Within PBEsol on HSE06 geometries, a substitutional C impurity at the N site next to interstitial H in orthorhombic disilicon dinitride oxide (Cmc2_1, No. 36) (charge -1, spin 1/2, about C1 symmetry, nucleus: H with 1 C at 1.76 Å and 1 Si at 1.80 Å, part of the defect and with the most spin) (remark: this charge is never the stable one) is found to have an isotropic ¹H hyperfine coupling a of 533 MHz, an axial ¹H hyperfine coupling b (A∥ = a + 2b) of 11.6 MHz and a net spin on the atom (in its Voronoi cell) of 0.349 electrons.
Within PBE0-D4//rev-vdW-DF2, solid Ta(C2H6Te)Cl5 (C2H6Te has SMILES C[Te]C) (molecular crystal, space group Cmc21, 2 formula units per primitive cell) (remark: the same calculation in rev-vdW-DF2 missed its lab check on differences between like compounds; melting and decomposition are ignored; this method overstates metal-organics' vapor pressures, on average over tenfold) is found to have a log10 of the vapor pressure in Pa (25 °C) of -0.8, a log10 of the vapor pressure in Pa (75 °C) of 1.6, a log10 of the vapor pressure in Pa (125 °C) of 3.3, a log10 of the vapor pressure in Pa (175 °C) of 4.7 and a sublimation temperature at a vapor pressure of 1 Torr of 362 K.
Within ωB97M-V//r²SCAN+rVV10, adsorbed CF on a fluorinated monoclinic HfO2 (-111) surface carrying 18.3 F atoms per nm² (coverage 0.76 per nm², reacted: CF2 (with F from the surface, on Hf)) (remark: not checked against measurements; the surface is metastable, as it has a lower form; other products may be lower) is found to have a reactive adsorption energy from the gas (negative if exothermic) of -0.95 eV.
Within RPBE on rescaled rev-vdW-DF2 geometries, Mg in place of one Co atom 0.1 Å below the Co/Si-terminated CoSi(100) surface (Mg relaxes off the site) (remark: the same calculation in rev-vdW-DF2 missed its lab check on pure metals; the clean slab may be magnetic) is found to have a substitution energy (Mg taken from solid Mg, Co returned to ferromagnetic solid Co) of 0.39 eV.